One NO molecule in hydrogenated silicon nitride glass (SiN:H, H atomic fraction 20%) represented by Si44N62H26 (at one cell's bottleneck, in a ring of 9 Si and 9 N atoms, centred 1.69 Å from the nearest atom of the undisturbed glass, closest contact O to H 1.93 Å) was studied in PBE0-D3(BJ) on r2SCAN+rVV10 geometries (remark: not checked against measurements; the glass is a bond-switching model; the search can miss sites where the gas takes an electron or reacts; for the intact gas, which may also react with the glass), where its percolation barrier for permeation through the glass, measured from the free gas equals 0.68 eV.